PBE predicts that ordered YSc₁.₅In₀.₅N₃ in No. 8 has an electron effective mass of 0.26 m_0.